DFT results

Pb5SnTe6 in C2/m
functional: WC
hole effective mass m_h* harmonically averaged over directions: 0.096 m_0

FeLuC2 in No. 129
functional: DFT-PBEsol
density of states N(E) averaged over approximately E_F ± 0.2 eV: 0.476 states/eV per atom
electron spin polarization in an energy window around E_F: -39.29 %
Hill-averaged shear modulus G_H: 102.2 GPa
Young's modulus (Voigt–Reuss–Hill average): 263.3 GPa
elastic tensor component C11: 333.8 GPa
elastic tensor component C12: 153.7 GPa

AlCu3 in No. 194
functional: DFT-r2SCAN
V/N: 12 Å³ per atom

AgCdTi4 in No. 59
functional: DFT-PBEsol
formation energy: -0.1 eV per atom